Simulation summary

monoclinic FeCoSb2PS (Pm), 2/2 superlattice by PBEsol → formation energy from the elements -0.37 eV/atom
monoclinic TiPdPtNiSi4 (Pm), 1/1 superlattice by rSCAN (remark: doubtful: it includes the strain energy of another functional's geometry) → formation energy from the elements -0.47 eV/atom